## WMoSe4 (space group P-6m2), under biaxial strain of +1.2% in the (0001) plane
PBE+D3(BJ) results
energy relative to the unstrained structure: 3.782 meV atom⁻¹
avg. in-plane stress (+ = tension): 2.603 GPa

## Hg2SeS (space group P-4m2), under biaxial strain of -2.4% in the (100) plane
PBE results
energy relative to the unstrained structure: 7.557 meV atom⁻¹
avg. in-plane stress (+ = tension): -1.743 GPa

## ZrSe2, 2D slab, +2.4% uniaxial strain along the shortest lattice vector
GFN1-xTB (tight binding) results
energy relative to the unstrained structure: 3.339 meV atom⁻¹
uniaxial stress (tension positive): 1.019 N/m

## wurtzite MgTe (space group P63mc), +1.2% biaxial strain in the (0001) plane
PBEsol results
energy relative to the unstrained structure: 1.706 meV atom⁻¹
avg. in-plane stress (+ = tension): 0.687 GPa

## Ba2TiSnO6 (space group P4/mmm), [001] axis strained uniaxially by -1.2%
PBE results
energy relative to the unstrained structure: 1.472 meV atom⁻¹
uniaxial stress (tension positive): -2.717 GPa

## YScN2 (space group P4/mmm), [100] axis strained uniaxially by -3%
PET-OMat-S (machine-learned potential) results
energy relative to the unstrained structure: 12.35 meV atom⁻¹
uniaxial stress (tension positive): -10.12 GPa

## In3GaO6 (space group R3), [0001]–[11-20] shear strain: +2.25%
PBE results
energy relative to the unstrained structure: 1.135 meV atom⁻¹
stress in shear: 1.298 GPa

## HfWO4 (space group Pc), [001]–[010] shear strain: +2.25%
PET-OMAD-S (machine-learned potential) results
energy relative to the unstrained structure: 1.234 meV atom⁻¹
stress in shear: 1.266 GPa

## RhPt (space group R-3m), [1-100]–[11-20] shear strain: +1.2%
PET-OMAD-S (machine-learned potential) results
energy relative to the unstrained structure: 0.789 meV atom⁻¹
stress in shear: 1.485 GPa

## SbNbTe4, 2D slab, +3% in-plane uniaxial strain perpendicular to the shortest lattice vector
PBEsol results
remark: doubtful
energy relative to the unstrained structure: 3.802 meV atom⁻¹

## TaW3S8 (space group Cm), +2% biaxial strain in the (100) plane
PBE+D3(BJ) results
energy relative to the unstrained structure: 11.45 meV atom⁻¹
avg. in-plane stress (+ = tension): 5.318 GPa

## MnFeTe2 (space group P-3m1), under biaxial strain of +1% in the (0001) plane
MACE-MPA-0 (machine-learned potential) results
energy relative to the unstrained structure: 1.035 meV atom⁻¹
avg. in-plane stress (+ = tension): 0.799 GPa